DFT results

crystal & method & band gap in PBEsol-1/2 [eV] \\
\hline
double perovskite lanthanum magnesium titanate & PBEsol-1/2 & 4.91 \\